{"formula": "tetragonal ordered CoGe₀.₂Si₀.₈", "sg": "P4/m, #83", "xc": "PET-OMat-S (machine-learned potential)", "volume [Å³/atom]": 11.2}